DFT results

AlCoFeGe in F4̄3m
functional: r2SCAN
shear modulus: 108 GPa
Young's modulus: 268 GPa

La₂O₃ in P6₃mc
functional: r2SCAN
shear modulus: 34 GPa
Young's modulus: 93 GPa

Fe3Co3Si2 in Pn-3m
functional: r2SCAN
bulk modulus: 242 GPa

CoK₁₆Mo₇O₃₂ in Pm
functional: r2SCAN+U
remark: the magnetic order is undecided
largest atomic moment: 0.55 μB
magnetisation: 0.01 T
lead of parallel spins over the best other order: 0.0 meV per magnetic atom